Formula & Space group & Case & Theory & Remark & Result \\
\hline
orthorhombic Cu$_4$Zr$_3$Si$_4$ & No. 71 & - & r2SCAN meta-GGA & - & formation energy -0.62 eV per atom \\
tetragonal Pd$_2$Ti (110) surface & No. 139 & - & DFT (PBEsol) & - & γ$_{surf}$ 1.74 J/m² \\
YCu9Sn2 & P4/mbm & (110) surface & r2SCAN meta-GGA & on the Cu2Sn side of (110), C next to Cu, O to Cu and Y & activation barrier E$_a$ for CO$_2$(ads) dissociation calculated with the r2SCAN functional 0.36 eV; r2SCAN dissociative adsorption energy of CO$_2$ (adjacent fragments) -1.03 eV \\
Mg2HgS3 & Fdd2 & (010) surface & HSE06, as a correction to r2SCAN+rVV10 & - & HSE06 ionization potential of the most stable surface 6.91 eV; electron affinity χ calculated with HSE06 4.12 eV \\
rhombohedral IrCd$_3$O$_6$ & No. 148 & - & r2SCAN meta-GGA & - & highest magnetic moment on any atom 1.12 μ_B; magnetisation μ$_{0M}$ 0.00 T; FM stabilisation energy against the most favourable competing order -71 meV per magnetic atom \\
tetragonal Zn$_2$GeS$_4$ & No. 121 & - & r2SCAN meta-GGA & - & formation energy -0.73 eV per atom \\
CuAu-ordered GaSb$_{0.5}$As$_{0.5}$ (100) surface & - & - & r2SCAN+rVV10 & - & γ$_{surf}$ 0.72 J/m² \\
monoclinic Bi$_2$K$_3$ (021) surface & No. 15 & - & r2SCAN+rVV10 & - & work function φ 2.90 eV \\